amorphous carbon-doped silicon oxide (SiCOH) with a methyl/Si molar ratio of one third (represented by Si₃₀C₁₀O₅₅H₃₀), one triplet O2 molecule, at one cell's bottleneck, in a ring of 11 Si and 11 O atoms, centred 1.31 Å from the nearest atom of the undisturbed glass, closest contact O to H 2.35 Å, at the transition state
functional: r2SCAN+rVV10
remark: the glass is a bond-switching model; the search can miss sites where the gas takes an electron or reacts
largest harmonic wavenumber of the guest species with the host immobilized: 1640 1/cm
2nd highest guest harmonic frequency in the frozen-host approximation: 190 1/cm
3rd highest harmonic frequency from the guest-only partial Hessian: 170 1/cm
harmonic vibrational frequency of the guest's 4th highest mode with the glass atoms frozen: 140 1/cm
harmonic vibrational frequency of the guest's 5th highest mode with the glass atoms frozen: 90 1/cm

Si-terminated TiSi(210) slab with CCC adsorbed (bulk axes b < c < a)
functional: r2SCAN+rVV10//rev-vdW-DF2
remark: the same calculation in rev-vdW-DF2 missed its lab check
energy of formation from CH₄(g) and H₂(g): 5.49 eV